## Co(0001) on TiO2-ended SrTiO3(001) (cubic perovskite structure)
r2SCAN+rVV10 results
remark: this method failed a lab check: a work of adhesion's change between two substrates
interface separation energy: 1.42 J m⁻²
interfacial work of adhesion (bounded above by 2γ of the metal): 1.42 J m⁻²
equilibrium wetting angle θ_eq: 116 degrees

## orthorhombic Bi2TeO6(010) with a tetragonal BaMoO4(001) overlayer
r2SCAN+rVV10 results
work of separation per unit area: 0.921 J m⁻²
shortest interfacial contact distance: 2.41 Å
interfacial dipole energy: -1.25 eV

## rhombohedral RbTmO2(10-11) with a cubic YSe(100) overlayer, coincidence cell 2
r2SCAN+rVV10 results
remark: this method failed a lab check: work of separation
work of separation per unit area: 0.457 J m⁻²

## cubic YP(100) with a B2 VTc(100) overlayer
r2SCAN+rVV10 results
work of separation per unit area: 2.81 J m⁻²
shortest interfacial contact distance: 2.41 Å
Φ(VTc) − Φ(YP): -0.0411 eV

## orthorhombic ScSi(010) with a fcc Al(100) overlayer
r2SCAN+rVV10 results
work of separation per unit area: 1.80 J m⁻²
shortest interfacial contact distance: 2.62 Å
Φ(Al) − Φ(ScSi): 1.71 eV

## hexagonal Zr(0001) with a hexagonal Nb3Te4(10-10) overlayer
r2SCAN+rVV10 results
work of separation per unit area: 2.05 J m⁻²
shortest interfacial contact distance: 2.59 Å
Φ(Nb3Te4) − Φ(Zr): 0.0157 eV

## rhombohedral YOF(0001) with a cubic CaO(100) overlayer
r2SCAN+rVV10 results
work of separation per unit area: 0.635 J m⁻²
shortest interfacial contact distance: 2.31 Å
interfacial dipole energy: -0.813 eV

## rhombohedral MgCN2(01-12) with an orthorhombic InPO4(010) overlayer
r2SCAN+rVV10 results
work of separation per unit area: 1.22 J m⁻²
shortest interfacial contact distance: 1.99 Å
interfacial dipole energy: 1.22 eV

## sulvanite-type Cu3VSe4(110) with an orthorhombic SrSn(111) overlayer
r2SCAN+rVV10 results
remark: this method failed a lab check: work of separation
work of separation per unit area: 1.08 J m⁻²

## trigonal ZrS2(0001) with an orthorhombic KCuO2(110) overlayer
r2SCAN+rVV10 results
work of separation per unit area: 0.266 J m⁻²
shortest interfacial contact distance: 3.12 Å
interfacial dipole energy: -1.35 eV

## tetragonal YPO4(110) with a rhombohedral RbLuO2(0001) overlayer, coincidence cell 2
r2SCAN+rVV10 results
work of separation per unit area: 0.229 J m⁻²
shortest interfacial contact distance: 3.07 Å
interfacial dipole energy: -1.21 eV

## tetragonal CdSiAs2(110) with an orthorhombic SrSn(010) overlayer
r2SCAN+rVV10 results
remark: this method failed a lab check: work of separation
work of separation per unit area: 0.875 J m⁻²